{"compound": "bare Pt(111)", "system": "one impact of a neutral 6.8 eV Xe atom, incident at 30° from the normal, on a line that passes 0.53 Å from Pt at the top and 0.58 Å from Pt 2.3 Å below the top, slab at 0 K", "method": "r2SCAN molecular dynamics", "remark": "not checked against measurements; one trajectory, not a mean", "final kinetic energy of the scattered Xe atom [eV]": 1.81, "reflected Xe energy as a percentage of its incident energy [%]": 26.6, "angle of emergence of the backscattered Xe from the normal [deg]": 29, "angle between the incoming and outgoing velocity vectors of the reflected xenon [deg]": 126}